Simulation summary

r2SCAN-D4/SMD//B3LYP-D4 with 12 explicit outer waters predicts that [Ce(C2H4NO2)2(H2O)5]⁺(aq) + C2H4NO2⁻(aq) ⇌ [Ce(C2H4NO2)3(H2O)3](aq) + 2 H2O (ligand, in any protonation state: glycinate) (remark: the same calculation in ωB97M-V/SMD missed its lab check; the method's mean absolute error on like measurements is 2.9 log units; Ce's f orbital was held fixed, which can move it by several kJ/mol) has a lg K for complex formation at 25 °C of -0.5.
DLPNO-CCSD(T)/CBS//B3LYP-D4 plus ωB97M-V/SMD solvation with no outer waters gives the reaction of [Ge(H2O)4]²⁺ with C4H4O6²⁻ in water to give [Ge(C4H4O6)(H2O)] and 3 H2O (ligand, in any protonation state: L-tartrate) (remark: the same calculation in ωB97M-V/SMD missed its lab check; the method's mean absolute error on like measurements is 9.5 log units) a lg K for complex formation at 25 °C of 30.3.
PBE0-D3(BJ)/SMD//B3LYP-D4 with 12 explicit outer waters gives the reaction [Hg(C2H3N3)(H2O)5]²⁺ + C2H3N3 ⇌ [Hg(C2H3N3)2(H2O)3]²⁺ + 2 H2O in aqueous solution (ligand, in any protonation state: 1,2,4-triazole) (remark: the same calculation in ωB97M-V/SMD missed its lab check; the method's mean absolute error on like measurements is 3.3 log units) a lg K for complex formation at 25 °C of 5.6.
r2SCAN-D4/SMD//B3LYP-D4 with no outer waters gives the aqueous equilibrium [Au(C3H4N2)(H2O)]⁺ + C3H4N2 ⇌ [Au(C3H4N2)2]⁺ + H2O (ligand, in any protonation state: pyrazole) (remark: the same calculation in ωB97M-V/SMD missed its lab check; the method's mean absolute error on like measurements is 10.1 log units) a lg K for complex formation at 25 °C of 9.7.